{"compound": "AgPt", "space_group": "P4/mmm", "method": "revTPSS", "remark": "doubtful: it includes the strain energy of another functional's geometry", "energy of mixing from Pt and Ag in the Fm-3m structure [meV/atom]": 56.53}